DFT results

Calculations on Ba₃Ca₂Bi₂O₂ [No. 115] with HSE06 hybrid DFT yield a calculated band gap of 0.90 eV.